Simulation summary

## trigonal Ir2MgSn2 [#164], (11-20) in-plane biaxial strain of +0.75%
DFT (PBEsol) results
remark: without LO-TO splitting
highest zone-center phonon: 302 cm⁻¹

## tetragonal HfMo2Ta [#123]
DFT (PBEsol) results
remark: without LO-TO splitting
highest zone-center phonon: 212 cm⁻¹

## tetragonal CGe2Pt3Zr3 [#119]
r2SCAN meta-GGA results
remark: without LO-TO splitting
highest zone-center phonon: 257 cm⁻¹

## tetragonal Ag2AuCaY2 [#107]
r2SCAN meta-GGA results
remark: without LO-TO splitting
highest zone-center phonon: 195 cm⁻¹